Calculated properties

Bi2Te3-type In2Te3 (R-3m) was studied in G0W0@r2SCAN, where its narrowing of the bands at the Fermi level by G0W0 from r2SCAN equals -5 %, its occupied bandwidth by G0W0 from r2SCAN equals 6.41 eV and its quasiparticle weight Z at the Fermi level by G0W0 from r2SCAN equals 0.705.
tetragonal BaRb4F5 (I4/m) was studied in G0W0@r2SCAN, where its narrowing of the bands at the Fermi level by G0W0 from r2SCAN equals -3 %, its occupied bandwidth by G0W0 from r2SCAN equals 0.78 eV and its quasiparticle weight Z at the Fermi level by G0W0 from r2SCAN equals 0.471.